We ran rev-vdW-DF2 on 4-layer GaSe in the AbbA-BccB-AbbA-BaaB stacking order (sites lettered from the bottom, anions in capitals) (remark: not checked against measurements) and found that its average electrostatic potential at the atoms of layer 2 relative to those of layer 1 (layers numbered from the bottom) is -13.3 mV, its average electrostatic potential at the atoms of layer 3 relative to those of layer 2 (layers numbered from the bottom) is 25.8 mV and its average electrostatic potential at the atoms of layer 4 relative to those of layer 3 (layers numbered from the bottom) is -12.7 mV.
We ran rev-vdW-DF2 with spin-orbit coupling on a 5-layer stack of InSe in AbbA CaaC BccB CaaC AbbA stacking (sites lettered from the bottom, anions in capitals) (remark: not checked against measurements) and found that its average electrostatic potential at the atoms of layer 2 relative to those of layer 1 (layers numbered from the bottom) is 30.5 mV, its average electrostatic potential at the atoms of layer 3 relative to those of layer 2 (layers numbered from the bottom) is 12.9 mV, its average electrostatic potential at the atoms of layer 4 relative to those of layer 3 (layers numbered from the bottom) is -12.9 mV and its average electrostatic potential at the atoms of layer 5 relative to those of layer 4 (layers numbered from the bottom) is -30.5 mV.
We ran rev-vdW-DF2 on MoSe2, 5 layers, stacking AbA BcB AbA BcB CaC (sites lettered from the bottom, anions in capitals) (remark: not checked against measurements) and found that its average electrostatic potential at the atoms of layer 2 relative to those of layer 1 (layers numbered from the bottom) is -40.6 mV, its average electrostatic potential at the atoms of layer 3 relative to those of layer 2 (layers numbered from the bottom) is 49.9 mV, its average electrostatic potential at the atoms of layer 4 relative to those of layer 3 (layers numbered from the bottom) is -52.7 mV and its average electrostatic potential at the atoms of layer 5 relative to those of layer 4 (layers numbered from the bottom) is -63.3 mV.